DFT (LDA) gives the Ruddlesden-Popper phase Sr$_4$Ti$_3$O$_{10}$ with 4 Pb substituted for Sr in a cell of 2 formula units (lowest-energy arrangement found, stress-free, space group P1, axes of the ideal Ruddlesden-Popper cell with a ≤ b) (remark: not checked against measurements; includes local shifts around the defects) an average a-axis polar displacement of titanium atoms of 0.000 Å, an average polar displacement of Ti along b of 0.021 Å and an average Ti polar off-centering along c of 0.003 Å. DFT (PBEsol) gives (Bi, Sc) co-substituted perovskite BaTiO$_3$ (1 Bi on Ba sites and 1 Sc on Ti sites per 8 formula units) (one special quasirandom structure relaxed to zero stress, space group R3m, pseudocubic a ≤ b ≤ c) (remark: not checked against measurements; includes local shifts around the defects) an average a-axis polar displacement of titanium atoms of 0.110 Å, an average polar displacement of Ti along b of 0.110 Å and an average Ti polar off-centering along c of 0.110 Å.